According to MACE-MPA-0 (machine-learned potential), intermetallic TaRuCo (space group P63/mmc) ([0001] axis strained uniaxially by -3%) has a strain-induced change in total energy of 15.44 meV/atom and a σ_uniaxial (tensile > 0) of -11.90 GPa.

At the MACE-MPA-0 (machine-learned potential) level, cubic perovskite SrFeO3 ([001] axis strained uniaxially by +4.5%) shows a strain-induced change in total energy of 12.32 meV/atom and a σ_uniaxial (tensile > 0) of 6.985 GPa.